Calculated properties

DFT-r2SCAN predicts that the (2 1 0) surface plane of CdSb2O4 in P42/mbc has a surface energy of 0.41 J/m2.
DFT-r2SCAN predicts that NaAgF4 in I4/mcm has a net moment of 0.00 μB/atom.
r2SCAN+U predicts that CuLi2PO4 in Pmn21 has a volume of 10.1 Å³/atom.
HSE06+D3 gives GaHg2LiS4 in I-42m a volume of 21.9 Å³/atom.
r2SCAN+rVV10 gives Na3SnBi2 in Cmcm a density of 6.21 g/cm³, an energy above competing phases of 39 meV/atom, a cohesive energy of 2.31 eV/atom and a states at Fermi level of 0.42 per eV per atom.
r2SCAN+rVV10 predicts that Ba3La2Ge2S4 in R-3m has a shear modulus of 33 GPa and a Young's modulus of 84 GPa.
DFT-r2SCAN predicts that Li6Pr3Bi3Te4O24 in I4132 has a volume of 12.6 Å³/atom.
PBEsol, for the best-conducting or the mean polarisation predicts that SrLiO in P4/nmm (wavelength: 633, thickness: 10) has an energy of the lowest plasmon for the best-conducting or the mean polarisation of 1.92 eV.
DFT-HSE06 predicts that TiAuIn in F-43m has a calculated least direct gap of 1.16 eV.
r2SCAN+rVV10 predicts that Sn2TeSe in P21/c has an energy of formation of -0.36 eV/atom.
DFT-r2SCAN predicts that anatase TiO2 in I41/amd has a shear modulus of 62 GPa and a Young's modulus of 168 GPa. Measurements on TiO2 (phase not stated) find a shear modulus of 112 GPa (298 K, isotropic average from single-crystal elastic constants). Measurements on TiO2 (rutile, P42/mnm) find a Young's modulus of 283 GPa (ceramic).
isotropic Eliashberg theory in r2SCAN gives ThNd3 in Pm-3m a superconducting temperature by isotropic Eliashberg theory of 7.0 K.